DFT results

dissociation of adsorbed cyclo[CH(SiCl3)CHCHCHCH] into adsorbed Cp and SiCl3 on Si-terminated RhSi(011) (MnP structure, axes b < a < c)
functional: harmonic transition-state theory on RPBE//rev-vdW-DF2
log10 of the rate constant of the forward reaction in s⁻¹ at 200 °C: -3.5
log10 of the rate constant of the forward reaction in s⁻¹ at 300 °C: -0.3
log10 of the rate constant of the forward reaction in s⁻¹ at 400 °C: 2.0
log10 of the reverse reaction rate per site in s⁻¹ at unit coverages and 300 °C: -1.0
log10 of the reactive uptake coefficient per gas-surface collision at T = 300 °C: -16.0

an extra Mg atom in amorphous SiO2, charge +2, mean over cells
functional: HSE06 on r2SCAN geometries
remark: not checked against measurements; a learned potential made the glass
barrier to diffuse 10 Å from its lowest-energy site: 1.29 eV

gas-phase dissociative electron attachment e⁻ + TiCl3(StBu) → TiCl3 + StBu⁻
functional: B2GP-PLYP-D3(BJ)//ωB97X-D3(BJ)
remark: not checked against measurements
minimum energy thermochemically required for the reaction at 0 K: 1.09 eV

aqueous cleavage of the Si-H bond of Si(SiH3)(NH2)(OH)-H (a cluster model of silicon with nitrogen) by OH⁻, with 3 extra explicit water molecules and 1 M etchant, via an associative route
functional: ωB97M-V/SMD//B3LYP-D4
remark: this method missed its lab check; the change with temperature is unreliable
Gibbs free energy barrier at 80 °C (largest rise from the reactants or any preceding minimum): 50.7 kJ/mol
log10 of the pseudo-first-order Eyring rate constant per bond in s⁻¹ at 80 °C and 1 mol/L etchant: 5.4

Rh in Fm-3m, Mn at a substitutional site (Mn_Rh)
functional: RPBE
m_loc(Mn defect), sign relative to the total moment of the cell: 3.27 μ_B

amorphous In-Ga-Zn oxide (In:Ga:Zn = 1:3:2), O atom (bonded to 2 In and 2 Zn; 3.45 Å from the defect) at interstitial H (charge -1; as H on metal; nearest metals Ga at 1.5 Å, Zn at 2.5 Å, In at 2.5 Å, Ga at 3.0 Å and Zn at 3.4 Å)
functional: HSE06 on r2SCAN geometries
remark: such values missed their lab check; a learned potential made the glass; usually not the lowest form at this charge; the sign means little, as η is near 1
¹⁷O C_Q: -2.25 MHz

polar orthorhombic (Pca21) ZrO2 with N on 3.12% of the anion sites and compensating vacancies on 1.56% of the O sites, (111)-oriented film, 0% biaxial strain, Zr32O61N2 supercell
functional: r2SCAN
remark: not checked against measurements
cell length a: 5.281 angstrom
b-axis lattice parameter: 5.083 angstrom
cell parameter c: 5.111 angstrom

rutile SnO2, Sn-site Ga (Ga_Sn), charge +1, spin 1, about C2v symmetry
functional: PBEsol on HSE06 geometries
remark: not a gapped ground state in this method
integrated spin density summed over all Ga sites: -0.01 electrons
integrated spin density summed over all O sites: 2.06 electrons
integrated spin density summed over all Sn sites: -0.05 electrons

GaP in F-43m, Sc_Ga at the (110) APB, after a lateral shift from the ideal structure, charge state 0
functional: r2SCAN (VASP)
relaxation volume far from the fault: 11.4 Å^3

R-stacked bilayer H-MoTe2 along the AbA BcB → AbA CaC sliding path, biaxial strain of +2%, stacking sequence read from the bottom up, capital letters denote anions
functional: optB86b-vdW
remark: the same calculation in r2SCAN+rVV10 missed its lab check; sensitive to the choice of valence shells
domain wall width w_shear (FK model): 2.98 nm

amorphous InGaZnO4 of low density (5.53 g/cm³), Ga atom (neighbours O at 1.80, 1.89 and 1.90 Å; H at 1.58 Å; nearest metal In at 3.05 Å; 1.58 Å from the defect) at an O vacancy holding one H (charge +1; as H on metal; the missing O was bonded to 1 In, 2 Ga and 1 Zn; nearest metals Ga at 1.7 Å, In at 2.5 Å, Ga at 2.6 Å, Zn at 2.7 Å and Ga at 3.4 Å)
functional: r2SCAN
remark: not checked against measurements; a learned potential made the glass; without the cell's charged background, about 0.2 eV higher per unit of positive charge; with the core hole its sign may differ
initial-state ΔBE(Ga 1s) vs. the Ga mean in the defect-free film: -0.17 eV
initial-state chemical shift of the Ga 1s XPS binding energy from the same atom's defect-free value: -0.06 eV

interstitial H near the interfaces of the Si(110)/SiO2/HfO2 stack, 1.7 Å into the amorphous SiO2 from interface 4, the lower (110) face of Si against SiO2, bonded to 1 O at charge +1, bonded to 2 Hf at charge -1, Fermi level at the VBM of Si, against H2 molecules
functional: HISS
remark: one site in one model; not checked against measurements
formation energy, charge state +1: 0.24 eV

conversion of adsorbed CH3N(CH3)CHCHN(CH3)CH3 and adsorbed oxygen into adsorbed CH3N(CH3)CHCN(CH3)CH3 and adsorbed OH on Co(0001)
functional: r2SCAN+rVV10//rev-vdW-DF2
remark: not checked against measurements
energy of reaction with all species adsorbed separately: -0.20 eV

Sn_Ga + F near the interface of amorphous Al2O3 on amorphous InGaZnO4, 6.9 Å from interface 1 on the amorphous InGaZnO4 side
functional: HSE06
remark: one site in one model; includes a wider rearrangement of the stack; not checked against measurements
DFT reaction energy of passivation against F2 molecules, E_F at mid-gap in amorphous InGaZnO4 (negative values exothermic): -1.63 eV
passivation energy relative to HF less 1/2 H2, E_F at midgap of amorphous InGaZnO4 (negative if exothermic): 1.27 eV

hexagonal GaN, v_Ga-mediated Zn_Ga diffusion, path: the lowest for long-range travel within one plane, charge -4
functional: PBEsol
remark: the pair may not be bound; not checked against measurements
migration energy ΔE_m: 2.04 eV

LaF3 (0001), reaction LaI* + F* + SiI4(g) → LaI2* + SiFI3(g) at a top La atom (originally bonded to 9 F), surface area of 1.33 nm² per cell
functional: ωB97M-V//r2SCAN+rVV10
remark: not checked against measurements
reaction energy of the ligand's uptake: -0.78 eV